First-principles data

With r2SCAN+rVV10, we obtain for the band of the bend of OH bonded to Hf (mixed with the torsion of OH bonded to Si; one mode per cell) at the reacting site before the step O-H* + O-Hf(OH)3* → (O)2Hf(OH)2* + H2O (earlier: HfCl4 binds at O-H and loses Cl as HCl, then H2O replaces the grafted group's Cl with OH, releasing HCl (three times)) on amorphous SiO2 surface with 4.1 OH groups per nm² (A_cell = 1.5 nm²) (remark: such values missed their lab check in r2SCAN+rVV10; one small patch, and a learned potential made the glass; less sure, as it couples to atoms that were held) a harmonic wavenumber of 644 cm-1 and a harmonic wavenumber with D in place of H of 481 cm-1. Calculations on the band of the Si-Cl stretch of Cl bonded to Si (one mode per cell) at the reacting site after the step MoO2Cl2 → MoO2Cl* + Cl* on clean Si(100)-p(2×2) with buckled dimers (A_cell = 1.2 nm²) with r2SCAN+rVV10 (remark: the product may have lower forms) yield a harmonic wavenumber of 533 cm-1. With r2SCAN+rVV10, we obtain for a gain peak (mostly the twist of CH2 bonded to C and Ir) in the infrared difference spectrum (after less before, reacting groups only, field normal to the surface, 20 cm-1 line width) of the step Pt(MeCp)Me3 → C9H15Pt* + H* (Pt(MeCp)Me3 dissociates at a C-H bond of the ring's methyl) on Ir(111)-(2×2)-O (fcc hollow, 1/4 ML) (A_cell = 1.0 nm²) (remark: such values missed their lab check in r2SCAN+rVV10; the product may have lower forms) a harmonic wavenumber of 1071 cm-1. Calculations on the (Al_Y–Hf_Y) defect complex in cubic yttrium(III) oxide (Ia-3) (charge +1, C1 symmetry, local vibrational mode: the highest of 2 found about its light atoms, mainly a stretch of O-Al) with RPBE at r2SCAN's lattice (remark: its lab check passed, but had no case like this; the structure may be metastable in r2SCAN) yield a harmonic wavenumber of 654 cm-1. With PBEsol, we obtain for the band of the Si-N stretch of NH bonded to Hf and Si (one mode per cell) at the reacting site after the step N-Hf(NH2)(NEtMe)2* + NH3 → N-Hf(NH2)2(NEtMe)* + HNEtMe (earlier: Hf(NEtMe)4 binds at N-H and loses NEtMe as HNEtMe, then NH3 replaces the grafted group's NEtMe with NH2, releasing HNEtMe) on (0001) surface of β-Si3N4 bearing 6.0 NH2 and 6.0 NH per square nanometer (A_cell = 1.5 nm²) (remark: such values missed their lab check in r2SCAN+rVV10; the product may have lower forms) a harmonic wavenumber of 861 cm-1. With r2SCAN+rVV10, we obtain for the band of the Al-O stretch of OH bonded to two Al (mixed with the bend of OH bonded to two Al; one mode per cell) at the reacting site after the step O-H* + SiPh(OMe)3 → O-SiPh(OMe)2* + MeOH on hydroxylated α-Al2O3(0001) (15.3 bridging OH/nm²) (A_cell = 1.4 nm²) (remark: such values missed their lab check in r2SCAN+rVV10; the product may have lower forms; less sure, as it couples to atoms that were held) a harmonic wavenumber of 699 cm-1. With PBEsol at r2SCAN's lattice, we obtain for P on N's site next to P on N's site in wurtzite GaN (P63mc) (charge +2, Cs symmetry, local vibrational mode: the 2nd highest of 4, in a phonon gap) (remark: its lab check passed, but had no case like this) a harmonic wavenumber of 437 cm-1. With rev-vdW-DF2, we obtain for the band of the bend of OH bonded to Ga and In (the higher in wavenumber of 2 such; one mode per cell) at the reacting site before the step O-SiH3* + H2O → O-SiH2(OH)* + H2 (earlier: SiH3(NiPr2) binds at O-H and loses NiPr2 as HNiPr2) on amorphous InGaZnO4 surface with 6.9 OH groups per nm² (A_cell = 1.2 nm²) (remark: such values missed their lab check in r2SCAN+rVV10; one small patch, and a learned potential made the glass) a harmonic wavenumber of 1047 cm-1. Calculations on C on O's site next to F on O's site in bixbyite In2O3 (Ia-3) (charge -1, C1 symmetry, local vibrational mode: the 3rd highest of 3, in a phonon gap) with r2SCAN (remark: its lab check passed, but had no case like this) yield a harmonic wavenumber of 278 cm-1 and a harmonic wavenumber (¹⁸O in place of ¹⁶O at a nearby O) of 277 cm-1. Calculations on the band of the antisymmetric Mo-O stretch of O bonded to C and three Mo (one mode per cell) at the reacting site before the step OMe* → O* + CH3* (earlier: OMe is adsorbed alone) on pristine Mo(110) (A_cell = 1.1 nm²) with PBEsol (remark: such values missed their lab check in r2SCAN+rVV10) yield a harmonic wavenumber of 321 cm-1. With PBEsol, we obtain for the band of the Mo-Cl stretch of Cl bonded to Mo (one mode per cell) at the reacting site before the step MoO2Cl* → MoO2* + Cl* (earlier: MoO2Cl2 dissociates at its bond to Cl) on pristine Rh(111) (A_cell = 1.0 nm²) (remark: such values missed their lab check in r2SCAN+rVV10) a harmonic wavenumber of 413 cm-1. With rev-vdW-DF2, we obtain for the band of the bend of SH bonded to three Zn (the lower in wavenumber of 2 such; one mode per cell) at the reacting site after the step S-H* + HfCl4 → S-HfCl3* + HCl on zinc-blende ZnS(110) with 1 ML of H2S (one per surface Zn), one-third dissociated into SH and H (A_cell = 1.2 nm²) (remark: the product may have lower forms; less sure, as it couples to atoms that were held) a harmonic wavenumber of 601 cm-1. With r2SCAN+rVV10, we obtain for the band of the bend of CH bonded to two C and Ru (the 5th highest in wavenumber of 6 such; 2 modes per cell) at the reacting site after the step O-H* + RuCp2 → O-Ru(C5H5)* + CpH on hydroxyl-terminated monoclinic HfO2(-111) with 2.3 terminal and 2.3 bridged OH per nm² (A_cell = 1.3 nm²) (remark: such values missed their lab check in r2SCAN+rVV10; the product may have lower forms) a harmonic wavenumber (intensity-weighted mean) of 925 cm-1. Calculations on the band of the rock of CH3 bonded to N (the 3rd highest in wavenumber of 3 such; 2 modes per cell) at the reacting site after the step SiMe3(NMe2) → SiMe3* + NMe2* on bare MgO(100) surface with no adsorbates (A_cell = 1.4 nm²) with HSE06-D3(BJ) (remark: such values missed their lab check in r2SCAN+rVV10; the product may have lower forms) yield a harmonic wavenumber (intensity-weighted mean) of 1091 cm-1. Calculations on the (Cl_S–H_i) defect complex in 2H-molybdenum(IV) sulfide (2H polytype, at the measured lattice, charge -1, Cs symmetry, local vibrational mode: the 3rd highest of 4) with r2SCAN yield a harmonic wavenumber of 808 cm-1, a harmonic wavenumber (72-site cell, one k-point) of 811 cm-1 and a harmonic wavenumber (D in place of the defect's H) of 580 cm-1. With RPBE at r2SCAN's lattice, we obtain for the (Cl_O–N_O) defect complex in dicopper oxide (Pn-3m) (charge 0, Cs symmetry, local vibrational mode: the highest of 2 found about its light atoms) (remark: its lab check passed, but had no case like this; the structure may be metastable in r2SCAN) a harmonic wavenumber of 696 cm-1. With rev-vdW-DF2, we obtain for the band of the Si-O stretch of O bonded to Si and three W (mixed with the symmetric W-O stretch of O bonded to Si and three W; one mode per cell) at the reacting site after the step SiMe3(NMe2) → SiMe3* + NMe2* on W(110) with a (2×1) half-layer of O in threefold hollows (A_cell = 1.1 nm²) (remark: such values missed their lab check in r2SCAN+rVV10; the product may have lower forms) a harmonic wavenumber of 701 cm-1. Calculations on the (N_O–Si_La) defect complex in A-type lanthanum(III) oxide (charge -2, at a 6-fold site of O, C1 but nearly Cs symmetry, local vibrational mode: the 3rd highest of 3, mainly a stretch of O-Si) with RPBE at r2SCAN's lattice (remark: its lab check passed, but had no case like this) yield a harmonic wavenumber of 578 cm-1. Calculations on the (Mg_Si–Ti_Si) defect complex in 4H-carborundum (4H polytype, charge -1, C1 symmetry, local vibrational mode: the 2nd highest of 4, mostly of atoms other than the defect's Mg, in a phonon gap) with HSE06 at r2SCAN's lattice (remark: its lab check passed, but had no case like this) yield a harmonic wavenumber of 702 cm-1. Calculations on the (N_O–V_Al) defect complex in rhombohedral lanthanum aluminum oxide (charge +2, C1 symmetry, local vibrational mode: the 2nd highest of 3 found about its light atoms, an asymmetric O-N-O stretch) with PBEsol at r2SCAN's lattice (remark: its lab check passed, but had no case like this) yield a harmonic wavenumber of 1182 cm-1. With r2SCAN, we obtain for an O_As center in zinc-blende aluminium arsenide (F-43m) (charge +1, C3v symmetry, local vibrational mode: the 3rd highest of 5, mostly of atoms other than the defect's O, degenerate, in a phonon gap) (remark: its lab check passed, but had no case like this; the structure may be metastable in r2SCAN) a harmonic wavenumber of 313 cm-1 and a harmonic wavenumber (64-site cell, one k-point) of 312 cm-1. Calculations on the band of the Ru-C stretch of C bonded to O and Ru (one mode per cell) at the reacting site before the step W(CO)5* → W(CO)4* + CO* (earlier: W(CO)6 dissociates at its bond to CO) on pristine Ru(0001) (A_cell = 1.0 nm²) with rev-vdW-DF2 (remark: such values missed their lab check in r2SCAN+rVV10) yield a harmonic wavenumber of 473 cm-1. With PBEsol, we obtain for the band of the rock of CH3 bonded to Si (the highest in wavenumber of 3 such; 3 modes per cell) at the reacting site after the step O-H* + SiMe3(NMe2) → O-SiMe3* + HNMe2 on TiN(111) capped by a complete O layer occupying the sites the next N layer would take, one O in three bearing H (A_cell = 0.9 nm²) (remark: such values missed their lab check in r2SCAN+rVV10; an idealized termination; the product may have lower forms) a harmonic wavenumber (intensity-weighted mean) of 835 cm-1. With RPBE, we obtain for the (O_Se–P_Se) defect complex in 2H-tungsten(IV) selenide (2H polytype, at the measured lattice, charge -1, C3v symmetry, local vibrational mode: the 3rd highest of 5) a harmonic wavenumber of 390 cm-1.